DFT results

1. a-In-Ga-O (cation ratio In:Ga = 1:2), O atom (bonded to 1 In and 2 Ga at 1.84 to 2.15 Å) (the higher in coupling of 2 such), defect-free, quenched sample 7: HSE06 on r2SCAN geometries (remark: such values missed their lab check; a learned potential made the glass) NQCC C_Q for ¹⁷O 6.25 MHz
2. a-In-Ga-O (cation ratio In:Ga = 1:5), O atom (bonded to 1 In and 2 Ga at 1.84 to 2.19 Å), defect-free, quenched sample 8: HSE06 on r2SCAN geometries (remark: such values missed their lab check; a learned potential made the glass) NQCC C_Q for ¹⁷O 5.72 MHz
3. amorphous InGaZnO_x (In/Ga/Zn molar ratio 1/1/4), O atom (bonded to 2 In and 2 Zn at 1.91 to 2.18 Å), defect-free, quenched sample 5: HSE06 on r2SCAN geometries (remark: such values missed their lab check; a learned potential made the glass; the sign means little, as η is near 1) NQCC C_Q for ¹⁷O 2.32 MHz
4. amorphous In-Zn oxide (In:Zn = 1:3), O atom (bonded to 1 In and 3 Zn at 1.96 to 2.30 Å), defect-free, quenched sample 5: r2SCAN (remark: such values missed their lab check; a learned potential made the glass) NQCC C_Q for ¹⁷O 2.48 MHz, electric-field-gradient (EFG) asymmetry η 0.75
5. amorphous Ga2O3, O atom (bonded to 3 Ga; 3.00 Å from the defect) at interstitial H (charge -1; as H on metal; nearest metals Ga at 1.5 Å, Ga at 2.5 Å, Ga at 2.8 Å, Ga at 3.2 Å and Ga at 3.4 Å): HSE06 on r2SCAN geometries (remark: such values missed their lab check; a learned potential made the glass; usually not the lowest form at this charge) NQCC C_Q for ¹⁷O 3.61 MHz
6. amorphous InGaZnO_x (In/Ga/Zn molar ratio 3/2/1), O atom (bonded to 1 In and 2 Ga; 2.87 Å from the defect) at an O vacancy (charge 0; the missing O was bonded to 1 In and 2 Ga; nearest metals Ga at 1.5 Å, In at 1.9 Å, Ga at 2.2 Å, Ga at 3.4 Å and Ga at 3.5 Å): HSE06 on r2SCAN geometries (remark: such values missed their lab check; a learned potential made the glass) NQCC C_Q for ¹⁷O 5.82 MHz
7. a-In-Ga-O (cation ratio In:Ga = 1:1), O atom (bonded to 2 In and 1 Ga; 2.77 Å from the defect) at an O vacancy (charge 0; the missing O was bonded to 2 In and 2 Ga; nearest metals Ga at 1.3 Å, In at 1.9 Å, In at 2.2 Å, Ga at 2.6 Å and Ga at 3.6 Å): LAK on r2SCAN geometries (remark: such values missed their lab check; a learned potential made the glass) NQCC C_Q for ¹⁷O 3.93 MHz
8. amorphous InGaZnO_x (In/Ga/Zn molar ratio 2/1/2), O atom (bonded to 1 In and 2 Zn; 2.69 Å from the defect) at interstitial H (charge -1; as H on metal; nearest metals In at 1.8 Å, In at 2.0 Å, Zn at 2.4 Å, Zn at 2.7 Å and In at 3.2 Å): r2SCAN (remark: such values missed their lab check; a learned potential made the glass; usually not the lowest form at this charge) NQCC C_Q for ¹⁷O -3.30 MHz, electric-field-gradient (EFG) asymmetry η 0.67
9. a-In-Zn-O (cation ratio In:Zn = 1:5), O atom (bonded to 1 In and 3 Zn at 1.88 to 2.30 Å), defect-free, quenched sample 3: r2SCAN (remark: such values missed their lab check; a learned potential made the glass) NQCC C_Q for ¹⁷O 2.93 MHz, electric-field-gradient (EFG) asymmetry η 0.78
10. a-In-Zn-O (cation ratio In:Zn = 2:1), O atom (bonded to 4 In; 3.22 Å from the defect) at interstitial H (charge -1; as a hydroxyl; nearest metals Zn at 2.5 Å, In at 2.5 Å, Zn at 2.5 Å, In at 2.9 Å and Zn at 3.1 Å): HSE06 on r2SCAN geometries (remark: such values missed their lab check; a learned potential made the glass; it may ionize in a larger cell; metals trap two of the electrons, and in HSE06 such forms are almost never as stable as charge +1) NQCC C_Q for ¹⁷O -2.68 MHz
11. a-Ga-Zn-O (cation ratio Ga:Zn = 5:1), O atom (neighbours Ga at 1.81 Å (which has 4 O), Ga at 1.93 Å (5 O), Zn at 1.97 Å (4 O); 2.85 Å from the defect) at an O vacancy (charge +2; the missing O was bonded to 2 Ga and 1 Zn; nearest metals Ga at 1.6 Å, Ga at 2.4 Å, Zn at 2.8 Å, Ga at 3.4 Å and Ga at 3.6 Å): r2SCAN (remark: such values missed their lab check; a learned potential made the glass) NQCC C_Q for ¹⁷O 6.43 MHz, electric-field-gradient (EFG) asymmetry η 0.08
12. amorphous InGaZnO_x (In/Ga/Zn molar ratio 1/2/1), O atom (bonded to 1 In, 1 Ga and 1 Zn; 2.72 Å from the defect) at interstitial H (charge -1; as H on metal; nearest metals Ga at 1.6 Å, Zn at 2.2 Å, Zn at 2.6 Å, Ga at 3.1 Å and Ga at 3.2 Å): HSE06 on r2SCAN geometries (remark: such values missed their lab check; a learned potential made the glass; usually not the lowest form at this charge; includes a lasting rearrangement of the glass) NQCC C_Q for ¹⁷O 5.65 MHz
13. amorphous InGaZnO_x (In/Ga/Zn molar ratio 2/3/1), O atom (bonded to 2 In and 2 Zn; 3.31 Å from the defect) at an O vacancy holding one H (charge -1; as H on metal; the missing O was bonded to 1 In, 1 Ga and 2 Zn; nearest metals Zn at 1.8 Å, Zn at 1.9 Å, Ga at 2.1 Å, In at 2.4 Å and In at 3.4 Å): r2SCAN (remark: such values missed their lab check; a learned potential made the glass; metals trap two of the electrons, and in HSE06 such forms are almost never as stable as charge +1) NQCC C_Q for ¹⁷O -1.66 MHz, electric-field-gradient (EFG) asymmetry η 0.66
14. amorphous In-Ga-Zn oxide (In:Ga:Zn = 1:4:1), O atom (bonded to 1 In and 2 Ga; to 3 Ga without the defect; 3.50 Å from the defect) at interstitial H (charge +1; as a hydroxyl; nearest metals Ga at 2.4 Å, Ga at 2.6 Å, In at 2.6 Å, Zn at 2.8 Å and In at 3.3 Å): HSE06 on r2SCAN geometries (remark: such values missed their lab check; a learned potential made the glass; includes a lasting rearrangement of the glass) NQCC C_Q for ¹⁷O 5.65 MHz
15. a-Ga-Zn-O (cation ratio Ga:Zn = 1:1), O atom (bonded to 2 Ga and 1 Zn; 3.15 Å from the defect) at interstitial H (charge -1; as H on metal; nearest metals Zn at 1.7 Å, Zn at 1.8 Å, Ga at 3.0 Å, Ga at 3.1 Å and Ga at 3.1 Å): HSE06 on r2SCAN geometries (remark: such values missed their lab check; a learned potential made the glass; usually not the lowest form at this charge) NQCC C_Q for ¹⁷O 5.01 MHz
16. a-Ga-Zn-O (cation ratio Ga:Zn = 2:1), O atom (bonded to 1 Ga and 2 Zn; 2.66 Å from the defect) at an O vacancy (charge +2; the missing O was bonded to 2 Ga and 1 Zn; nearest metals Zn at 1.8 Å, Ga at 2.1 Å, Ga at 2.6 Å, Zn at 3.0 Å and Ga at 3.3 Å): r2SCAN (remark: such values missed their lab check; a learned potential made the glass) NQCC C_Q for ¹⁷O 4.98 MHz, electric-field-gradient (EFG) asymmetry η 0.42
17. a-In-Zn-O (cation ratio In:Zn = 5:1), O atom (bonded to 4 In; 3.29 Å from the defect) at interstitial H (charge -1; as a hydroxyl; nearest metals In at 2.5 Å, In at 2.5 Å, In at 2.6 Å, In at 2.9 Å and In at 2.9 Å): HSE06 on r2SCAN geometries (remark: such values missed their lab check; a learned potential made the glass; the structure isn't a minimum in HSE06; it may ionize in a larger cell; metals trap two of the electrons, and in HSE06 such forms are almost never as stable as charge +1; includes a lasting rearrangement of the glass) NQCC C_Q for ¹⁷O 1.26 MHz
18. amorphous InGaZnO_x (In/Ga/Zn molar ratio 1/3/2), O atom (bonded to 2 In and 1 Ga; 3.19 Å from the defect) at an O vacancy (charge +2; the missing O was bonded to 2 In, 1 Ga and 1 Zn; nearest metals Zn at 2.2 Å, In at 2.3 Å, In at 2.3 Å, Ga at 2.9 Å and Ga at 3.2 Å): LAK on r2SCAN geometries (remark: such values missed their lab check; a learned potential made the glass) NQCC C_Q for ¹⁷O 4.05 MHz
19. a-Ga-Zn-O (cation ratio Ga:Zn = 1:5), O atom (bonded to 1 Ga and 2 Zn at 1.82 to 1.94 Å), defect-free, quenched sample 7: HSE06 on r2SCAN geometries (remark: such values missed their lab check; a learned potential made the glass) NQCC C_Q for ¹⁷O 4.56 MHz
20. amorphous In-Zn oxide (In:Zn = 1:1), O atom (bonded to 1 In and 2 Zn; 3.30 Å from the defect) at an O vacancy (charge +2; the missing O was bonded to 1 In and 3 Zn; nearest metals In at 1.9 Å, Zn at 2.2 Å, Zn at 2.6 Å, Zn at 3.0 Å and Zn at 3.3 Å): LAK on r2SCAN geometries (remark: such values missed their lab check; a learned potential made the glass; includes a lasting rearrangement of the glass; the sign means little, as η is near 1) NQCC C_Q for ¹⁷O -3.26 MHz
21. a-In-Zn-O (cation ratio In:Zn = 1:2), O atom (bonded to 1 In and 3 Zn; 3.09 Å from the defect) at an O vacancy (charge 0; the missing O was bonded to 2 In and 1 Zn; nearest metals Zn at 1.6 Å, In at 1.7 Å, In at 1.8 Å, In at 3.3 Å and Zn at 3.6 Å): LAK on r2SCAN geometries (remark: such values missed their lab check; a learned potential made the glass) NQCC C_Q for ¹⁷O -2.33 MHz
22. amorphous In2O3, O atom (bonded to 4 In; 3.88 Å from the defect) at interstitial H (charge -1; as a hydroxyl; nearest metals In at 2.6 Å, In at 2.7 Å, In at 2.7 Å, In at 2.9 Å and In at 3.5 Å): HSE06 on r2SCAN geometries (remark: such values missed their lab check; a learned potential made the glass; it may ionize in a larger cell; metals trap two of the electrons, and in HSE06 such forms are almost never as stable as charge +1; includes a lasting rearrangement of the glass) NQCC C_Q for ¹⁷O -1.74 MHz
23. amorphous InGaZnO_x (In/Ga/Zn molar ratio 3/1/2), O atom (bonded to 1 In, 1 Ga and 1 Zn; to 1 In, 1 Ga and 2 Zn without the defect; 3.16 Å from the defect) at interstitial H (charge -1; as H on metal; nearest metals Ga at 1.7 Å, In at 1.9 Å, In at 2.3 Å, Zn at 3.2 Å and Ga at 3.5 Å): LAK on r2SCAN geometries (remark: such values missed their lab check; a learned potential made the glass; usually not the lowest form at this charge; the sign means little, as η is near 1) NQCC C_Q for ¹⁷O 4.07 MHz
24. a-Ga-Zn-O (cation ratio Ga:Zn = 1:2), O atom (bonded to 2 Ga and 2 Zn; 3.65 Å from the defect) at interstitial H (charge -1; as a hydroxyl; nearest metals Zn at 2.4 Å, Zn at 2.4 Å, Zn at 2.4 Å, Zn at 2.7 Å and Ga at 2.9 Å): HSE06 on r2SCAN geometries (remark: such values missed their lab check; a learned potential made the glass; it may ionize in a larger cell; metals trap two of the electrons, and in HSE06 such forms are almost never as stable as charge +1; includes a lasting rearrangement of the glass) NQCC C_Q for ¹⁷O 2.89 MHz